Computed values

Compound & Space group & System & Theory & Workfunction [eV] \\
\hline
Sc2SbTe(100) slab & P4/mmm, tetragonal & a half-occupied layer of ScSb termination above ScTe & r2SCAN+rVV10 & 3.81 \\